First-principles data

The reaction Zn(OH)2* → Zn vacancy + Zn(OH)2(g) at a top Zn atom (originally bonded to 4 F and 1 O) on fluorinated wurtzite ZnO(10-10) with 11.9 F/nm² (simulation cell with a 1.34 nm² cross-section parallel to the surface) was studied in HSE06-D3(BJ)//r²SCAN+rVV10 (remark: not checked against measurements; the surface is metastable, as it has a lower form), where its E<sub>des</sub>(etch product) equals 3.16 eV.
The reaction Co(CO)* + 2 Cl* → CoCl2(CO)(g) at the added Co atom (originally bonded to 4 Cl) on CoCl2(10-14) with one added CoCl2 unit (1.49 nm² cell) was studied in r²SCAN+rVV10 (remark: not checked against measurements; another spin state is close in energy), where its E<sub>des</sub>(etch product) equals 1.95 eV.
The reaction AlCl3* → Al vacancy + AlCl3(g) at a top Al atom (originally bonded to 2 O and 2 F) on amorphous Al<sub>2</sub>O<sub>3</sub> with 7.2×10¹⁴ F atoms/cm² (simulation cell with a 1.11 nm² cross-section parallel to the surface) was studied in HSE06-D3(BJ)//r²SCAN+rVV10 (remark: not checked against measurements; a state may be metastable; one patch of a glass that a learned potential made; the surface is metastable, as it has a lower form), where its E<sub>des</sub>(etch product) equals 2.22 eV.
Within rev-vdW-DF2//r²SCAN+rVV10, the reaction La(CH3)* + 2 Cl* → La vacancy + LaCl2(CH3)(g) at a top La atom (originally bonded to 8 Cl) on LaCl3(10-10) (1.96 nm² cell) (remark: not checked against measurements) is found to have an E<sub>des</sub>(etch product) of 4.32 eV.
The reaction Al(CH3)* + 2 F* → Al vacancy + AlF2(CH3)(g) at a top Al atom (originally bonded to 5 F) on α-AlF3(01-12) at its fivefold site (1.92 nm² cell) was studied in rev-vdW-DF2//r²SCAN+rVV10 (remark: not checked against measurements; a state may be metastable), where its E<sub>des</sub>(etch product) equals 3.69 eV.
The reaction Ga(acnac)3* + 3 H* (on O) → Ga vacancy holding 3 H + Ga(acnac)3(g) (acnac = 4-iminopent-2-en-2-olate) at a top Ga atom (originally bonded to 3 O) on bare β-Ga2O3(010) (1.37 nm² cell) was studied in ωB97M-V//r²SCAN+rVV10 (remark: not checked against measurements; a state may be metastable; crowded by its periodic images; the surface is metastable, as it has a lower form), where its E<sub>des</sub>(etch product) equals 3.73 eV.
The reaction InCl3(NH3)2* + 3 H* (on O) → In vacancy holding 3 H + InCl3(NH3)2(g) at a top In atom (originally bonded to 5 O) on adsorbate-free In<sub>2</sub>O<sub>3</sub>(111) (bixbyite) (simulation cell with a 1.78 nm² cross-section parallel to the surface) was studied in r²SCAN+rVV10 (remark: not checked against measurements), where its E<sub>des</sub>(etch product) equals 3.31 eV.
Within rev-vdW-DF2//r²SCAN+rVV10, the reaction Hf(acac)2* + 2 Cl* → Hf vacancy + HfCl2(acac)2(g) at a top Hf atom (originally bonded to 4 O and 3 Cl) on HfO<sub>2</sub>(-111) (monoclinic, chlorinated surface, 9.2 Cl/nm²) (simulation cell with a 1.31 nm² cross-section parallel to the surface) (remark: not checked against measurements; includes the strain of a crowded layer; may include a rearrangement of the surface) is found to have an E<sub>des</sub>(etch product) of 1.52 eV.
The reaction La(PMe3)* + 3 F* → La vacancy + LaF3(PMe3)(g) at a top La atom (originally bonded to 9 F) on LaF<sub>3</sub>(0001) (simulation cell with a 1.33 nm² cross-section parallel to the surface) was studied in RPBE//r²SCAN+rVV10 (remark: not checked against measurements), where its E<sub>des</sub>(etch product) equals 2.53 eV.
The reaction AlI3* → Al vacancy + AlI3(g) at a top Al atom (originally bonded to 4 F and 2 O) on a-AlOF (reconstructed surface, 1.39 nm² cell) was studied in rev-vdW-DF2//r²SCAN+rVV10 (remark: not checked against measurements; a state may be metastable; one site of one small amorphous model), where its E<sub>des</sub>(etch product) equals 3.03 eV.
The reaction Hf(NH3)2* + 4 F* → Hf vacancy + HfF4(NH3)2(g) at a top Hf atom (originally bonded to 6 F) on HfF4(100) (1.52 nm² cell) was studied in r²SCAN+rVV10 (remark: not checked against measurements), where its E<sub>des</sub>(etch product) equals 4.54 eV.
Within rev-vdW-DF2//r²SCAN+rVV10, the reaction Cu(CH3COO)2* → Cu(CH3COO)2(g) at the added Cu atom (originally bonded to 3 Cu) on adatom-bearing Cu(111) (simulation cell with a 1.37 nm² cross-section parallel to the surface) (remark: not checked against measurements) is found to have an E<sub>des</sub>(etch product) of 2.23 eV.
The reaction Zr(C2H5)4* → Zr vacancy + Zr(C2H5)4(g) at a top Zr atom (originally bonded to already come out onto the surface, 6.4 Å from its site, and has 6 F) on fluorinated m-ZrO<sub>2</sub>(-111) with 18.0 F/nm² (reconstructed surface, 1.33 nm² cell) was studied in ωB97M-V//r²SCAN+rVV10 (remark: not checked against measurements; includes a rearrangement of the surface; the surface has many rebuilt forms, and lower ones may exist; the surface is metastable, as it has a lower form), where its E<sub>des</sub>(etch product) equals 2.09 eV.
Within rev-vdW-DF2//r²SCAN+rVV10, the reaction Mg(NH3)2* + 2 F* → Mg vacancy + MgF2(NH3)2(g) at a top Mg atom (originally bonded to 5 F) on MgF<sub>2</sub>(110) (simulation cell with a 1.58 nm² cross-section parallel to the surface) (remark: not checked against measurements; a state may be metastable) is found to have an E<sub>des</sub>(etch product) of 4.70 eV.
Within r²SCAN+rVV10, the reaction Ga(CH3)3* → Ga vacancy + Ga(CH3)3(g) at a top Ga atom (originally bonded to 6 F) on GaF3(01-12) at its sixfold site (2.01 nm² cell) (remark: not checked against measurements; a state may be metastable) is found to have an E<sub>des</sub>(etch product) of 3.15 eV.
Within ωB97M-V//r²SCAN+rVV10, the reaction NiBr2* → Ni vacancy + NiBr2(g) at a top Ni atom (originally bonded to 5 Cl) on NiCl2(10-14) (1.44 nm² cell) (remark: not checked against measurements) is found to have an E<sub>des</sub>(etch product) of 3.44 eV.
The reaction Hf(PMe3)* + 4 F* → Hf vacancy + HfF4(PMe3)(g) at a top Hf atom (originally bonded to 6 F) on a-HfF<sub>4</sub> (simulation cell with a 1.39 nm² cross-section parallel to the surface) was studied in rev-vdW-DF2//r²SCAN+rVV10 (remark: not checked against measurements; one site of one small amorphous model), where its E<sub>des</sub>(etch product) equals 2.77 eV.
The reaction TiCl3* + F* → Ti vacancy + TiFCl3(g) at a top Ti atom (originally bonded to 4 O and 2 F) on fluorinated anatase TiO<sub>2</sub>(101), with 10.3 F per nm² (simulation cell with a 1.16 nm² cross-section parallel to the surface) was studied in HSE06-D3(BJ)//r²SCAN+rVV10 (remark: not checked against measurements; a state may be metastable), where its E<sub>des</sub>(etch product) equals 2.31 eV.
The reaction Zr(hfac)* + 3 F* → Zr vacancy + ZrF3(hfac)(g) at a top Zr atom (originally bonded to 6 F) on β-phase ZrF<sub>4</sub>(-111) (simulation cell with a 1.80 nm² cross-section parallel to the surface) was studied in rev-vdW-DF2//r²SCAN+rVV10 (remark: not checked against measurements), where its E<sub>des</sub>(etch product) equals 2.02 eV.
The reaction Rh(HCOO)2* → Rh(HCOO)2(g) at the added Rh atom (originally bonded to 3 Rh) on Rh(111) with an adatom (1.55 nm² cell) was studied in rev-vdW-DF2//r²SCAN+rVV10 (remark: not checked against measurements; its electronic state is in doubt; r2SCAN+rVV10's magnetism here may be an artefact), where its E<sub>des</sub>(etch product) equals 3.65 eV.
Within r²SCAN+rVV10, the reaction ScCl* + 2 F* → Sc vacancy + ScF2Cl(g) at a top Sc atom (originally bonded to 6 F) on ScF3(100) at its sixfold site (1.62 nm² cell) (remark: not checked against measurements; includes a rearrangement of the surface; the vacancy's form may be peculiar to r2SCAN+rVV10) is found to have an E<sub>des</sub>(etch product) of 4.63 eV.
The reaction Y(Me2amd)* + 2 F* → Y vacancy + YF2(Me2amd)(g) (Me2amd = N,N'-dimethylacetamidinate) at a top Y atom (originally bonded to 8 F) on YF<sub>3</sub>(010) (simulation cell with a 1.66 nm² cross-section parallel to the surface) was studied in RPBE//r²SCAN+rVV10 (remark: not checked against measurements), where its E<sub>des</sub>(etch product) equals 2.13 eV.